Calculated properties

non-crystalline Ga-Zn oxide of metal composition Ga:Zn = 5:1, Ga atom (bonded to 5 O; 2.39 Å from the defect) at interstitial H (charge +1; as a hydroxyl; nearest metals Ga at 2.3 Å, Ga at 2.4 Å, Ga at 2.6 Å, Zn at 2.6 Å and Ga at 3.1 Å)
functional: r²SCAN
remark: such values missed their lab check; a learned potential made the glass
⁷¹Ga NMR quadrupolar coupling parameter C_Q: 7.3 MHz
η (EFG): 0.55